| crystal | space group | functional | result |
|---|---|---|---|
| Sr₃Pd₄In₇ | C2/m, monoclinic | r2SCAN | Sr 4d partial density of states at the Fermi level per eV per Sr atom 0.35; Pd 4d partial density of states at the Fermi level per eV per Pd atom 0.18; In 5s partial density of states at the Fermi level per eV per In atom 0.045; In 5p partial density of states at the Fermi level per eV per In atom 0.41 |
| Zr₂IrAu | Amm2, orthorhombic | r2SCAN | Zr 4d partial density of states at the Fermi level per eV per Zr atom 0.68; Ir 5d partial density of states at the Fermi level per eV per Ir atom 0.30; Au 5d partial density of states at the Fermi level per eV per Au atom 0.073 |
| Pd₈BBi₂ | C2/m, monoclinic | r2SCAN | Pd 4d partial density of states at the Fermi level per eV per Pd atom 0.27; B 2p partial density of states at the Fermi level per eV per B atom 0.14; Bi 6s partial density of states at the Fermi level per eV per Bi atom 0.079; Bi 6p partial density of states at the Fermi level per eV per Bi atom 0.50 |
| Fe₃SnV₂(PO₄)₆ | P1, triclinic | r²SCAN+U | Fe 3d partial density of states at the Fermi level per eV per Fe atom 0.060; Sn 5s partial density of states at the Fermi level per eV per Sn atom 0.00; Sn 5p partial density of states at the Fermi level per eV per Sn atom 0.005; V 3d partial density of states at the Fermi level per eV per V atom 3.81; P 3p partial density of states at the Fermi level per eV per P atom 0.007; O 2p partial density of states at the Fermi level per eV per O atom 0.037 |